First-principles data

Formula & System & Theory & Remark & Result \\
\hline
amorphous HfO2 surface bearing 6.7 OH groups per nm² & reaction O-H* + Hf(OiPr)4 → O-Hf(OiPr)3* + iPrOH (Hf(OiPr)4 = tetraisopropoxohafnium), 2.39 nm² supercell & HSE06-D3(BJ)//r2SCAN+rVV10 & r2SCAN+rVV10 missed its lab check on barriers; one patch of a glass that a learned potential made & activation energy Ea referenced to the adsorbed state 0.81 eV; transition-state energy relative to the separated reactants -2.70 eV \\
bare W(110) & H2O adsorbed on a full inhibitor layer of butyltrihydroxysilane (bound by Si(nBu)(OH)3 → SiC4H11O3* + ½ H2; 5.4 per nm²), 1.48 nm² cell & transition-state theory on optB88-vdW//r2SCAN+rVV10 & r2SCAN+rVV10 missed its lab check on layers' densities and losses; includes a rearrangement of the surface & Arrhenius Ea for molecular desorption at 250 °C 0.63 eV; base-10 logarithm of the rate constant for desorption of the intact molecule in s⁻¹ at 150 °C 9.4; base-10 logarithm of the rate constant for desorption of the intact molecule in s⁻¹ at 250 °C 10.8; base-10 logarithm of the rate constant for desorption of the intact molecule in s⁻¹ at 350 °C 11.8; base-10 logarithm of the rate constant for desorption of the intact molecule in s⁻¹ at 450 °C 12.5 \\
O-terminated TiN(111) with 1 ML O on the sites of the next N layer and H on 1/3 of the O atoms & (1-ethyl-1,4-cyclohexadiene)(ethylbenzene)ruthenium adsorbed, 0.93 nm² supercell & transition-state theory on rev-vdW-DF2//r2SCAN+rVV10 & not checked against measurements; crowded by its periodic images & Arrhenius Ea for molecular desorption at 250 °C 1.11 eV; base-10 logarithm of the rate constant for desorption of the intact molecule in s⁻¹ at 150 °C 5.3; base-10 logarithm of the rate constant for desorption of the intact molecule in s⁻¹ at 250 °C 7.9; base-10 logarithm of the rate constant for desorption of the intact molecule in s⁻¹ at 350 °C 9.6; base-10 logarithm of the rate constant for desorption of the intact molecule in s⁻¹ at 450 °C 10.8 \\